First-principles data

According to r²SCAN, Y$_{2}$MgCu$_{2}$ [Cmmm] has a real dielectric function ε$_{1}$(633 nm) of -5.4 and an imaginary part of the dielectric function at 633 nm of 12.
At the r²SCAN level, Ti$_{4}$ZnInO$_{2}$ [P-6m2] shows a real dielectric function ε$_{1}$(633 nm) of -1.5 and an imaginary part of the dielectric function at 633 nm of 22.
At the r²SCAN level, Hf$_{4}$CTe$_{5}$ [C2/m] shows a real dielectric function ε$_{1}$(633 nm) of 9.0 and an imaginary part of the dielectric function at 633 nm of 7.8.
According to r²SCAN, MgPt$_{2}$In [Pmm2] has a real dielectric function ε$_{1}$(633 nm) of -8.6 and an imaginary part of the dielectric function at 633 nm of 14.